{"compound": "Hf2Ta3Nb2C7", "space_group": "R-3m", "method": "GGA-PBEsol", "density of electronic states g(E) within roughly 0.4 eV on either side of the Fermi level [states/eV per atom]": 0.292}
{"compound": "Cu3Au-type Ni3In", "system": "Ge_{In} defect, with 12.5% germanium", "method": "WC", "density of electronic states g(E) within roughly 0.4 eV on either side of the Fermi level [states/eV per atom]": 1.288, "spin polarization near the Fermi level [%]": -7.35, "total magnetic moment per cell [Bohr magnetons]": 1.546, "largest atomic spin magnetic moment [Bohr magnetons]": 0.072}